DFT results

We ran SCAN on a (10-10)-oriented film of CdSe (around 8 angstroms thick, outermost selenium swapped out for sulfur) and found that its EA is 4.4 eV.
We ran HSE06@PBE on the (100) surface of TeO3 (space group Pnma) (13.2 Å film) and found that its EA is 8.7 eV.